Simulation summary

r2SCAN+D3(BJ)-ATM predicts that the (001) facet of Ga2 Ru1 in #70 (13.0 Å thick) has an E_vac − EF of 4.41 eV.